We ran HSE06 hybrid DFT on AsTaTe (P4/nmm) and found that its theoretical band gap is 0.00 eV.